r2SCAN meta-GGA predicts that monoclinic Y₄Co₂InGe₄ (010) (C2/m) (Y₄Co₂InGe₄-terminated, with Y₄Co₂InGe₄ beneath) has an outer atoms move out from slab middle (Y) of -0.02 Å, an outer atoms move out from slab middle (Co) of -0.21 Å and an outer atoms move out from slab middle (In) of -0.01 Å.

r²SCAN with HSE06 band edges gives a nitrogen self-interstitial (Nᵢ) in hexagonal monosodium phosphoramidate (P6₃) an emission width at 300 K (hole capture at charge -1) of 1.03 eV.